First-principles data

At the DFT (PBEsol) level, O₆PbSrTi₂ (Fm-3m, cubic) (+1% equibiaxial strain in (001)) shows an E_strain of 2.415 meV atom⁻¹ and a mean in-plane stress σ_∥ (positive = tensile) of 3.503 GPa.